DFT results

According to DFT-r2SCAN, PdNiAu6 (I4/mmm) (-1% biaxial strain parallel to (001)) has a density of states within about 0.2 eV of the Fermi energy of 0.471 states/eV per atom, a total energy per atom referenced to zero strain of 0.675 meV per atom and an average in-plane stress (tensile positive) of -0.456 GPa. According to DFT-r2SCAN, Cu2TiN2 (P-3m1) has an atomic volume of 10.1 Å^3/atom. At the DFT-r2SCAN level, SnGeCSi5 (P222) (+1.5% uniaxial strain along [001]) shows a d_max from Si to its first coordination shell of 2.366 Å and an average Poisson strain of -0.411 %. According to r2SCAN-L, CoInAl2 (Cmcm) has a density of states within about 0.2 eV of the Fermi energy of 0.410 states/eV per atom. According to MS-PBEl, InAl3N3As (Cm) has a density of states within about 0.2 eV of the Fermi energy of 0.173 states/eV per atom. At the DFT-PBEsol level, CoNiSn6 (R-3) shows a calculated bandgap energy of 0.00 eV. According to BEEF-vdW, Sr2AsBr (R-3m) has a softest optical mode frequency at q = 0 (negative if unstable) of 58.94 1/cm. At the optB88-vdW level, SrTi2HfO6 (P4/mmm) (at 4 GPa) shows a density of states within about 0.2 eV of the Fermi energy of 0.472 states/eV per atom. At the DFT-r2SCAN level, GeSiC (I-4m2) ((001) in-plane biaxial strain of +3%, no out-of-plane cell relaxation) (remark: doubtful) shows a total energy per atom referenced to zero strain of 24.10 meV per atom. According to optB88-vdW, L12 Fe3Pt (Pm-3m) has a total magnetic moment per atom of 2.09 μ_B/atom. When it is measured, the saturation moment per atom is 2.2 μB (Cu3Au (L1_2) type, ordered, extrapolated to 0 K, magnetization). At the MACE-MPA-0 (machine-learned potential) level, Mg5Pt6Al (Immm) shows a formation energy of -0.90 eV per atom. At the DFT-PBEsol level, Cd3Zn8 (C2/m) (remark: without LO-TO splitting) shows a highest Γ-point phonon frequency of 200 1/cm.